Simulation summary

| crystal | system | functional | remark | result |
|---|---|---|---|---|
| IrF6(ads) → IrF5(ads) + F(ads) on Ir(211) at a Si precoverage of 3.7 nm⁻² | 1.09 nm² of surface per periodic cell | harmonic transition-state theory on rev-vdW-DF2 | this method missed its lab check on clean surfaces' barriers; may be too fast, as any rise to the separated fragments isn't counted; further bonds break past the saddle | log10 of the reactive uptake coefficient per gas-surface collision at T = 300 °C 0.0 |
| reaction Ru(PhEt)(chd)* → Ru(cyclo[CH2CHCHCHCHCH])(PhEt)* + H* on Ru(10-15) precovered with 11.8 H per nm² | 1.69 nm² cell, PhEt: ethylbenzene, chd: 1,3-cyclohexadiene | harmonic transition-state theory on rev-vdW-DF2 | this method missed its lab check on clean surfaces' barriers; the barrier may be too low, as DFT didn't follow the whole path; any barrier to entering the layer is left out; may be too fast, as any rise to the separated fragments isn't counted | common logarithm of the reaction probability per surface collision from the gas phase at 300 °C, layer blocking not included 0.0 |
| SiH4* → SiH3* + H* over Ni/Si-terminated NiSi(111) carrying 1.9 dmap/nm² | 1.54 nm² cell, dmap: 1-dimethylamino-2-propoxide | harmonic transition-state theory on r²SCAN+rVV10//rev-vdW-DF2 | the same calculation in rev-vdW-DF2 missed its lab check on clean surfaces' barriers; the layer has a lower arrangement that the search missed | common logarithm of the reaction probability per surface collision from the gas phase at 300 °C, layer blocking not included -2.9 |
| elementary step AlH(CH3)2* → AlH(CH3)* + CH3* over the Al termination of Al3Ta(110) in the presence of preadsorbed iodine (5.7 atoms/nm²) | 1.4 nm² of surface per periodic cell | harmonic transition-state theory on optB88-vdW//rev-vdW-DF2 | the same calculation in rev-vdW-DF2 missed its lab check on clean surfaces' barriers; the layer rearranges into a higher form than its reference, and a lower one may exist; any barrier to entering the layer is left out; only an estimate, as no saddle converged; further bonds break past the saddle | common logarithm of the reaction probability per surface collision from the gas phase at 300 °C, layer blocking not included 0.0 |
| elementary step HI_ad → H_ad + I_ad on the Rh(111) surface in the presence of 9.9 coadsorbed CO per nm² | 1.01 nm² of surface per periodic cell | harmonic transition-state theory on r²SCAN+rVV10//rev-vdW-DF2 | the same calculation in rev-vdW-DF2 missed its lab check on clean surfaces' barriers; any barrier to entering the layer is left out; the slab's lower magnetic state isn't used | common logarithm of the reaction probability per surface collision from the gas phase at 300 °C, layer blocking not included -1.0 |
| the reaction Al(EtCp)(CH3)2* → Al(EtCp)(CH3)* + CH3* on Al-terminated Ni2Al3(10-11) | - | harmonic transition-state theory on rev-vdW-DF2 | this method missed its lab check on barriers; the saddle has no imaginary mode on a rigid slab; the saddle is mainly another motion than the bond's breaking; further bonds break past the saddle | log10 of the reactive uptake coefficient per gas-surface collision at T = 300 °C 0.0 |
| the reaction ScCl3* → ScCl2* + Cl* on Al/Sc-terminated Al3Sc(111) precovered with 8.6 CH3 per nm² | 1.16 nm² cell | harmonic transition-state theory on optB88-vdW//rev-vdW-DF2 | the same calculation in rev-vdW-DF2 missed its lab check on clean surfaces' barriers; any barrier to entering the layer is left out; only an estimate, as no saddle converged; may be too fast, as any rise to the separated fragments isn't counted | common logarithm of the reaction probability per surface collision from the gas phase at 300 °C, layer blocking not included -6.3 |
| AlCl3* dissociation into AlCl2* and Cl* on Al-terminated Al3Ti(110) with 17.9 preadsorbed Ti atoms per nm² | 1.4 nm² of surface per periodic cell | harmonic transition-state theory on RPBE//rev-vdW-DF2 | the surface itself rearranges; the program warned about an electronic state; may be too fast, as any rise to the separated fragments isn't counted | log10 of the reactive uptake coefficient per gas-surface collision at T = 300 °C 0.0 |
| reaction Mo(C6H6)2* → Mo(cyclo[CCHCHCHCHCH])(C6H6)* + H* on Si-terminated tetragonal MoSi2(112) precovered with 4.8 I per nm² | 1.65 nm² of surface per periodic cell | harmonic transition-state theory on rev-vdW-DF2 | this method missed its lab check on clean surfaces' barriers; the surface itself rearranges; the layer rearranges into a higher form than its reference, and a lower one may exist; any barrier to entering the layer is left out; only an estimate, as no saddle converged; may be too fast, as any rise to the separated fragments isn't counted | common logarithm of the reaction probability per surface collision from the gas phase at 300 °C, layer blocking not included -5.6 |
| reaction Mo((CH3)3CN)2(N(CH3)2)2* → Mo(CH3C(CH2)(CH3)N)((CH3)3CN)(N(CH3)2)2* + H* on Mo(321) precovered with 7.8 H per nm² | 1.67 nm² of surface per periodic cell | harmonic transition-state theory on RPBE//rev-vdW-DF2 | may be too fast, as any rise to the separated fragments isn't counted | common logarithm of the reaction probability per surface collision from the gas phase at 300 °C, layer blocking not included -17.2 |
| reaction Si2Cl6* → 2 SiCl3* on Ni-terminated δ-Ni2Si(100) (axes b < a < c) precovered with 3.8 Cl per nm² | 1.05 nm² of surface per periodic cell | harmonic transition-state theory on optB88-vdW//rev-vdW-DF2 | the same calculation in rev-vdW-DF2 missed its lab check on clean surfaces' barriers; the barrier may be too high, as the path starts above the reactants' lowest state; the surface itself rearranges; the layer rearranges into a higher form than its reference, and a lower one may exist; any barrier to entering the layer is left out; only an estimate, as no saddle converged; may be too fast, as any rise to the separated fragments isn't counted | common logarithm of the reaction probability per surface collision from the gas phase at 300 °C, layer blocking not included -0.1 |
| the reaction Co(iPr-amd)2* → Co(CH3CH(CH3)NC(CH3)NC(CH3)CH3)(iPr-amd)* + H* on Co/Si-terminated CoSi(100) precovered with 10.2 H per nm² | 1.56 nm² cell, iPr-amd: N,N'-diisopropylacetamidinate | harmonic transition-state theory on optB88-vdW//rev-vdW-DF2 | the same calculation in rev-vdW-DF2 missed its lab check on clean surfaces' barriers; the barrier may be far too high, as the path may not begin at the reactant's lowest pose; may be too fast, as any rise to the separated fragments isn't counted | common logarithm of the reaction probability per surface collision from the gas phase at 300 °C, layer blocking not included 0.0 |
| the reaction WO2Cl2* → WO2Cl* + Cl* on Si-terminated tetragonal WSi2(112) precovered with 14.5 Si per nm² | 1.24 nm² cell | harmonic transition-state theory on RPBE//rev-vdW-DF2 | the search may have missed a lower arrangement of the layer; may be too fast, as any rise to the separated fragments isn't counted | log10 of the reactive uptake coefficient per gas-surface collision at T = 300 °C -3.1 |
| reaction Si2H6* → SiH3SiH2* + H* on Si-terminated PtSi(011) (axes b < a < c) precovered with 6.3 Cl per nm² | 1.58 nm² of surface per periodic cell | harmonic transition-state theory on RPBE//rev-vdW-DF2 | - | common logarithm of the reaction probability per surface collision from the gas phase at 300 °C, layer blocking not included -17.6 |
| reaction AlH(CH3)2* → Al(CH3)2* + H* on Al-terminated γ-TiAl(110) precovered with 7.3 Br per nm² | 1.37 nm² of surface per periodic cell | harmonic transition-state theory on optB88-vdW//rev-vdW-DF2 | the same calculation in rev-vdW-DF2 missed its lab check on clean surfaces' barriers; the layer has a lower arrangement that the search missed; the barrier may be too high, as the path starts above the reactants' lowest state; the saddle has no imaginary mode on a rigid slab; the surface itself rearranges; may include a further rebuilding of the surface; any barrier to entering the layer is left out | common logarithm of the reaction probability per surface collision from the gas phase at 300 °C, layer blocking not included -1.4 |
| elementary step Co(CH2CHCH2)(CO)3* → Co(CO)3* + CH2CHCH2* over the Si termination of CoSi2(111) in the presence of preadsorbed hydrogen (8.1 atoms/nm²) | 1.49 nm² of surface per periodic cell | harmonic transition-state theory on optB88-vdW//rev-vdW-DF2 | the same calculation in rev-vdW-DF2 missed its lab check on clean surfaces' barriers; the layer has a lower arrangement that the search missed; a lower path may have been missed; any barrier to entering the layer is left out; may be too fast, as any rise to the separated fragments isn't counted | common logarithm of the reaction probability per surface collision from the gas phase at 300 °C, layer blocking not included 0.0 |